Computed values

wolfram, point defect Ag(W), 1 of 32 replaced; DFT (PBEsol); density of states within about 0.4 eV of the Fermi level 0.485 states/eV per atom
HfSiC2 in R3m, (11-20) face, 9.8 Å slab; PBE0@PBE; ionization potential 4.51 eV
TaPbS2 in P63/mmc, neutral Pb-on-S antisite, 32-atom cell; r2SCAN meta-GGA; density of states within about 0.4 eV of the Fermi level 0.344 states/eV per atom
GeSc2Te4 in I-4m2; DFT (PBEsol); formation energy -0.81 eV/atom
ZnMgF4 in Cmmm, (010) face, 13.5 Å slab; DFT (PBE); ionization potential 8.13 eV
ZrTi2Ta2N5 in Immm; DFT (PBE); volume 10.6 Å³/atom
orthorhombic TiNiSi in Pnma, (001) surface, 10.5 Å film; DFT (PBE); density of states within about 0.2 eV of the Fermi level 0.833 states/eV per atom
PdPt2IrSi4 in Pm, ε_biaxial = +2%, strain plane (001) in the ordered-cell basis; r2SCAN meta-GGA; density of states within about 0.4 eV of the Fermi level 0.222 states/eV per atom
PdNa2C2 in P-3m1, (11-20) face, 6.7 Å slab; r2SCAN meta-GGA; mean distance to the nearest neighbour 1.895 Å; distance between the film's outermost nuclei 4.593 Å; shortest distance between two atoms 1.264 Å
In3PAsSb in Cm, (010) face, 4.4 Å slab; PET-MAD-S 1.6 (machine-learned potential); surface energy 0.46 J/m2
SnSiGe2 in I-42d, (110) face, 6.3 Å thick hydrogen-passivated film; GLLB-SC; calculated smallest direct gap 2.097 eV
TiWO4 in I-4m2; WC; density of states within about 0.2 eV of the Fermi level 0.300 states/eV per atom
NbHfCN in P4/mmm; PET-OMAD-S (machine-learned potential); formation energy -1.27 eV/atom
Zr4MoC5 in R-3m, neutral Mo-on-Zr antisite (site 1 of 2), 30-atom cell, from the pure elements; DFT (PBE); formation energy 2.14 eV
cadmium dichloride in P-4m2, ultrathin sheet, number of layers: 1; DFT-LDA; electron effective mass 0.58 m_e
sphalerite (zinc monosulfide), neutral point defect Vac(S), 32-atom simulation cell, Zn-rich chemical potentials; DFT-LDA (remark: doubtful: it includes the strain energy of another functional's geometry); formation energy 2.70 eV